Calculated properties

crystal  symmetry  case  functional  maximum power factor per unit relaxation time (PF/τ) at 300 K [×10¹⁰ W/(m K² s)]  maximum power factor per unit relaxation time (PF/τ) at 600 K [×10¹⁰ W/(m K² s)]  maximum power factor per unit relaxation time (PF/τ) at 900 K [×10¹⁰ W/(m K² s)]
ordered Sr₀.₅Ca₀.₅O₂  C2  electron transport  HSE06 + spin-orbit coupling  14  32  49